| Crystal | Space group | Case | Functional | Remark | E_strained − E_unstrained [meV/atom] |
|---|---|---|---|---|---|
| V-W compound VW | Cmmm, orthorhombic | +1% biaxial strain in the (001) plane | DFT (PBE) | doubtful: it includes the strain energy of another functional's geometry | -2.991 |